DFT results

BEEF-vdW gives Ag_Cd in rhombohedral Cd3MgO6Zn2 (R3) (substituted fraction x = 1/12) a net spin magnetic moment per cell of 1 Bohr magnetons and a maximum spin magnetic moment on a single atom of 0.304 Bohr magnetons.
DFT (r2SCAN) gives Pd_Mg (3-fold site) in hexagonal BMg3N3 (P6_3/mmc) (substituted fraction x = 1/24) a net spin magnetic moment per cell of 2 Bohr magnetons and a maximum spin magnetic moment on a single atom of 0.871 Bohr magnetons.
DFT (PBEsol) predicts that Pb_In in tetragonal AgGeInS4 (I-4) (substituted fraction x = 1/5) has a net spin magnetic moment per cell of 0.926 Bohr magnetons and a maximum spin magnetic moment on a single atom of 0.117 Bohr magnetons.
MS-B86bl predicts that Ru_Cu in wurtzite-stannite Cu2HgS4Si (substituted fraction x = 1/8) has a net spin magnetic moment per cell of 3 Bohr magnetons and a maximum spin magnetic moment on a single atom of 1.933 Bohr magnetons.
DFT (r2SCAN) gives Re_Ge in rhombohedral GeTe (substituted fraction x = 1/27) a net spin magnetic moment per cell of 1 Bohr magnetons and a maximum spin magnetic moment on a single atom of 0.684 Bohr magnetons.
BEEF-vdW gives Fe substituting for Si in akimotoite (MgSiO3) (R-3) (1 in 14) a net spin magnetic moment per cell of 2 Bohr magnetons and a maximum spin magnetic moment on a single atom of 1.769 Bohr magnetons.
SCAN0 predicts that Sn_Sb (8-fold site) in monoclinic AlCs6Sb3 (P2_1/m) (substituted fraction x = 1/12) has a net spin magnetic moment per cell of 1 Bohr magnetons and a maximum spin magnetic moment on a single atom of 0.291 Bohr magnetons.
DFT (r2SCAN) gives H_O in geikielite (MgO3Ti) (R-3) (substituted fraction x = 1/24) a net spin magnetic moment per cell of 1 Bohr magnetons and a maximum spin magnetic moment on a single atom of 0.451 Bohr magnetons.
DFT (PBEsol) gives a neutral Ni-on-P antisite in SrNi6P2 (P4/mmm) (36-atom cell) (remark: doubtful) a net spin magnetic moment per cell of 0.328 Bohr magnetons.
DFT (PBEsol) gives Fe_Mo (next to 8 Mo) in cubic Mo3W (Fm-3m) (substituted fraction x = 1/24) (remark: doubtful: the moment doesn't fit the electron count, so bands are partly filled on this k-mesh) a net spin magnetic moment per cell of 4.177 Bohr magnetons and a maximum spin magnetic moment on a single atom of 2.626 Bohr magnetons.
TASK gives Sc_Zn in hexagonal TeZn (P6_422) (substituted fraction x = 1/12) (remark: doubtful: the moment doesn't fit the electron count, so bands are partly filled on this k-mesh) a net spin magnetic moment per cell of 0.705 Bohr magnetons and a maximum spin magnetic moment on a single atom of 0.516 Bohr magnetons.
r2SCAN+rVV10 gives Cd_Tl in rhombohedral I2RbTl (R3m) (substituted fraction x = 1/7) a net spin magnetic moment per cell of 1 Bohr magnetons and a maximum spin magnetic moment on a single atom of 0.521 Bohr magnetons.
DFT (LDA) predicts that Sb substituting for Te (4-fold site) in CsAlTe2 (C2) (1 in 16) has a net spin magnetic moment per cell of 1 Bohr magnetons and a maximum spin magnetic moment on a single atom of 0.629 Bohr magnetons.
DFT (PBEsol) predicts that neutral Vac_Tl in orthorhombic CaO4Tl2 (Cmcm) (cell size N_atoms = 42) has a net spin magnetic moment per cell of 0.930 Bohr magnetons and a maximum spin magnetic moment on a single atom of 0.348 Bohr magnetons.
rVV10 predicts that neutral Vac_I (site 1 of 3) in monoclinic BrI3Mg2 (Pm) (cell size N_atoms = 24) has a net spin magnetic moment per cell of 1 Bohr magnetons and a maximum spin magnetic moment on a single atom of 0.069 Bohr magnetons.
r2SCAN+D3(BJ)-ATM predicts that neutral Vac_Cd in orthorhombic CdGeLi2S4 (Pmn2_1) (cell size N_atoms = 32) has a net spin magnetic moment per cell of 2 Bohr magnetons and a maximum spin magnetic moment on a single atom of 0.476 Bohr magnetons.
DFT (r2SCAN) predicts that Pd_Nb in double perovskite AlNbO6Sr2 (substituted fraction x = 1/4) (remark: doubtful) has a net spin magnetic moment per cell of 0.995 Bohr magnetons.
DFT (PBEsol) gives neutral Vac_Lu (site 2 of 2) in orthorhombic Lu2Te3 (Fddd) (cell size N_atoms = 40) (remark: doubtful) a net spin magnetic moment per cell of 0.162 Bohr magnetons and a maximum spin magnetic moment on a single atom of 0.029 Bohr magnetons.
DFT (r2SCAN) gives Na_Ca in titanite-type CaGe2O5 (C2/c) (substituted fraction x = 1/4) a net spin magnetic moment per cell of 1 Bohr magnetons and a maximum spin magnetic moment on a single atom of 0.713 Bohr magnetons.
r2SCANh gives Er substituting for Mg (4-fold site) in Mg3Nb6O11 (P-3m1) (1 in 6) (remark: doubtful) a net spin magnetic moment per cell of 2.5 Bohr magnetons and a maximum spin magnetic moment on a single atom of 2.925 Bohr magnetons.
DFT (r2SCAN) gives Cs_Rb in rhombohedral RbS2Tb (R-3m) (substituted fraction x = 1/7) a net spin magnetic moment per cell of 42 Bohr magnetons and a maximum spin magnetic moment on a single atom of 5.810 Bohr magnetons.
DFT (r2SCAN) gives F_Si (site 1 of 3) in orthorhombic BaSi2 (3.12% F substitution) a net spin magnetic moment per cell of 1 Bohr magnetons.
DFT (LDA) gives Sb_Sn (site 4 of 5) in trigonal S4Se6Sn5 (P3m1) (substituted fraction x = 1/15) (remark: doubtful) a net spin magnetic moment per cell of 0.120 Bohr magnetons and a maximum spin magnetic moment on a single atom of 0.017 Bohr magnetons.
HSE12s gives neutral Vac_Pd (site 3 of 4) in tetragonal FePd9Sn2 (P4/mmm) (cell size N_atoms = 24) a net spin magnetic moment per cell of 9.278 Bohr magnetons and a maximum spin magnetic moment on a single atom of 4.076 Bohr magnetons.